crystal, space group, method, remark, mixing enthalpy with respect to Cm In2PAs and Cm Al2PAs [meV/atom]
triclinic ordered Al0.75In0.25P0.5As0.5, P1, PET-OMAD-S+D3(BJ) (machine-learned potential), -, 8.028
AlIn5P3As3, Cm, B3LYP, doubtful: it includes the strain energy of another functional's geometry, 18.98
monoclinic Al4In2P3As3, Cm, SCAN, doubtful: it includes the strain energy of another functional's geometry, 15.35